LDA gives the (100) surface of tetragonal NiCaSi₃ in No. 107 (film thickness 8.1 Å) a density of states within about 0.2 eV of the Fermi energy of 0.428 states/eV per atom.